Q: What does r²SCAN give for GaAlP2 in R3m (+1.5% biaxial strain in the (0001) plane) (remark: without LO-TO splitting)?
A: The top zone-centre optical mode is 429 cm-1.

Q: What does rigid-ion Morse (force field) give for SnGeSiO6 in P312 (under biaxial strain of -4.5% in the (0001) plane, other dimensions fixed) (remark: without LO-TO splitting)?
A: The top zone-centre optical mode is 1007 cm-1.